DFT results

Calculations on Si(111) with coverages θ_I = 2/3 and θ_H = 1/3 at strain ε = +1% with PBEsol yield a ΔE of the grafting reaction of -0.447 eV per site.